Q: What does DFT (LDA) give for rutile-type silicon(IV) oxide (110) (8.9 Å film)?
A: The electron affinity is 4.38 eV.
In experiments on SiO2 (amorphous), the electron affinity is 0.9 eV (300 K, approximate).

Q: What does DFT-PBE give for Hf1 Mo1 (010) [Cmmm] (14.7 Å film)?
A: The mean distance to the nearest neighbour is 2.775 Å, the distance between the film's outermost nuclei is 12.68 Å and the shortest distance between two atoms is 2.699 Å.

Q: What does DFT-r2SCAN give for a free-standing 2D crystal of S1 Sb6 Sc2 Se1 Te10 (remark: doubtful)?
A: The ionization potential is 4.86 eV.

Task: estimate the DFT-PBEsol result for Al5 As3 Ga6 In1 Sb9 [Cm].
Answer: energy of mixing from Ga2Al2AsSb3 and Ga2In2AsSb3 in the R3m structure -3.231 meV/atom

Task: estimate the DFT-PBE result for Sb substituting for W (site 1 of 2) in WSiC2 [P3m1] (1 in 8) (remark: doubtful: it includes the strain energy of another functional's geometry).
Answer: substitution energy 2.90 eV

Task: estimate the rev-vdW-DF2 result for the In_Mo defect in Mo1 Te4 Ti1 [P-6m2] (1 in 4).
Answer: lattice constant a 3.713 Å, lattice constant c 13.58 Å, mean distance from the doped site to its 6 nearest neighbours 2.957 Å and change in volume per atom 3.569 %

Task: estimate the DFT-PBE result for Sc3In2GaN6 [C2/m].
Answer: mean distance from Ga to its 6 nearest neighbours 2.214 Å and mean distance from In to its 6 nearest neighbours 2.305 Å

Task: estimate the DFT-PBEsol result for a neutral Mg vacancy in MgCd2ZnS4 [Pm] (under -1.2% of biaxial strain in the (001) plane ({10-10} on the underlying hexagonal axes), 32-atom cell).
Answer: mean outward shift of the defect site's first shell of neighbours -0.090 Å and largest shift of a host atom 0.260 Å

Q: What does DFT-r2SCAN give for the Ge_Sb defect (next to 2 Ga and 2 In) in Al1 Ga2 In1 Sb4 [Pmm2] (6.25% Ge)?
A: The calculated widest gap near the Fermi level is 0.463 eV and the calculated gap between filled and empty levels is 0.000 eV.

Q: What does MACE-MPA-0 (machine-learned potential) give for Li2 N1 O6 P1 [R32]?
A: The bulk modulus is 28 GPa.

Task: estimate the MACE-MPA-0 (machine-learned potential) result for Ge1 Ni1 Pt1 Si1 [Pmc2₁] (remark: without LO-TO splitting).
Answer: highest zone-center phonon 315 cm-1

Task: estimate the DFT (LDA) result for N2 Nb1 Ta1 (11-20) [P-6m2] (7.3 Å film).
Answer: surface energy 3.50 J/m2

Q: What does DFT-PBE give for the neutral V_Ta defect in Ta4 Zn5 [I4/mmm] (27-atom cell, Ta-rich)?
A: The formation energy is 2.25 eV.

Task: estimate the DFT-r2SCAN result for Al1 As1 In1 Sb1 (11-20) [R3m] (8.7 Å film) (remark: doubtful: it includes the strain energy of another functional's geometry).
Answer: surface energy 0.59 J/m2

Task: estimate the DFT-PBE result for the neutral V_W defect (site 1 of 4) in Mo1 N3 W2 [P3m1] (48-atom cell).
Answer: mean outward shift of the defect site's first shell of neighbours 0.011 Å and largest shift of a host atom 0.222 Å

Task: estimate the PBE+D3(BJ) result for a free-standing 2D crystal of niobium(IV) selenide (NbSe₂) [P6₃/mmc] (2 layers).
Answer: mean distance to the nearest neighbour 2.592 Å, height between the outermost atoms 9.502 Å and mean spacing of the layers 6.126 Å

Q: What does DFT-r2SCAN give for the neutral V_Al defect (4-fold site) in Al4 Ba1 [I4/mmm] (45-atom cell)?
A: The mean outward shift of the defect site's first shell of neighbours is 0.004 Å and the largest shift of a host atom is 0.091 Å.

Task: estimate the PET-OMAD-S (machine-learned potential) result for SnSiGe2 [R3m].
Answer: volume 24.7 Å³/atom

Task: estimate the PBE0@PBE result for the neutral V_S defect (site 2 of 2) in Ba1 O8 Pb1 S2 [Pmc2₁] (24-atom cell) (remark: doubtful).
Answer: calculated widest gap near the Fermi level 2.282 eV

Q: What does DFT-PBE give for Al4 Cu3 (100) [C2/m] (13.0 Å film)?
A: The density of states within about 0.2 eV of the Fermi level is 0.346 states/eV per atom.

Task: estimate the DFT-PBE result for Ge2 Mo1 Si4 W2 (010) [Imm2] (19.6 Å film).
Answer: density of states within about 0.2 eV of the Fermi level 0.403 states/eV per atom

Task: estimate the DFT-HSE06 result for Al1 Ga1 P1 Sb1 (11-20) [P3m1] (8.3 Å film).
Answer: calculated smallest direct gap 1.869 eV

Task: estimate the DFT-PBEsol result for the Sn_Ga defect in lithium gallium ditelluride (LiGaTe₂) [R3m] (1 in 7).
Answer: substitution energy 0.60 eV

Task: estimate the DFT-PBE result for AlIn2Ga2P3As2 [Cm].
Answer: electron effective mass 0.06 m_e

Task: estimate the DFT-PBE result for Be5 O6 Zn1 [P31m].
Answer: density 3.676 g/cm³, mean distance to the nearest neighbour 1.680 Å, lattice constant a 4.871 Å, lattice constant c 4.539 Å, mean distance from Be to its 4 nearest neighbours 1.675 Å and mean distance from Zn to its 4 nearest neighbours 1.966 Å

Task: estimate the PBE0@PBE result for Al1 N1 O4 (100) [I-4] (6.9 Å film).
Answer: electron affinity 3.59 eV

Task: estimate the PET-OMat-S (machine-learned potential) result for a neutral Ti vacancy in TiSSe [P3m1] (27-atom cell, from the pure elements) (remark: doubtful: it includes the strain energy of another functional's geometry).
Answer: formation energy 5.63 eV

Task: estimate the r²SCAN+D3(BJ) result for a free-standing 2D crystal of Bi2 Sb4 Se6 Te3 [C2/m] (2 layers).
Answer: cleavage energy 0.31 J/m2

Q: What does AM05 give for monoclinic digallium trisulfide (010) (6.6 Å film) (remark: doubtful: it includes the strain energy of another functional's geometry)?
A: The surface energy is 0.37 J/m2.

Q: What does DFT (LDA) give for the P_C defect in C1 Ti2 Zr1 [P6₃/mmc] (25% P)?
A: The density of states within about 0.4 eV of the Fermi level is 0.867 states/eV per atom.

Task: estimate the DFT-PBE result for the neutral Re_W defect in O6 Re1 W1 [P4/mmm] (32-atom cell, from the pure elements) (remark: doubtful).
Answer: formation energy 2.19 eV

Q: What does MACE-MPA-0 (machine-learned potential) give for Al5 Ni1 Pt2 Ru2 (110) [P4mm] (8.7 Å film)?
A: The surface energy is 1.55 J/m2.